First-principles data

## intermetallic LuCu4In [F-43m], ε_biax = +3.6% in the (001) plane, all other strains zero
HSE06 results
minimum optical phonon frequency ω_min at the Γ point (imaginary modes negative): 93.97 1/cm

## intermetallic ZrFeRhGa [F-43m], ε_biax = +1.5% in the (001) plane
PBEsol results
minimum optical phonon frequency ω_min at the Γ point (imaginary modes negative): 180.9 1/cm

## K2ZrTeO6 [Fm-3m]
PBEsol results
minimum optical phonon frequency ω_min at the Γ point (imaginary modes negative): 133.9 1/cm
average high-frequency dielectric constant: 4.309
static refractive index n(0) averaged over directions: 2.076
birefringence (n_e − n_o): 0.000

## Sn5Se4Te [R-3m]
PET-MAD-S 1.6 (machine-learned potential) results
minimum optical phonon frequency ω_min at the Γ point (imaginary modes negative): -33.93 1/cm

## hexagonal titanium diboride, [11-20] axis strained uniaxially by -0.75%
PBEsol results
minimum optical phonon frequency ω_min at the Γ point (imaginary modes negative): 524.1 1/cm

## potassium niobium sulfide KNbS2 [P-6m2]
MACE-MPA-0+D3(BJ) (machine-learned potential) results
minimum optical phonon frequency ω_min at the Γ point (imaginary modes negative): 115.6 1/cm

## Heusler TiFe2Sn [Fm-3m]
r2SCAN results
remark: doubtful: the run may have ended in a false, metastable or unconverged electronic or spin state
minimum optical phonon frequency ω_min at the Γ point (imaginary modes negative): 239.2 1/cm

## Bi4 Cd1 Sb4 Se1 [R3m], at the lattice parameters of CdIn4Sb4Se
PBEsol results
minimum optical phonon frequency ω_min at the Γ point (imaginary modes negative): -32.26 1/cm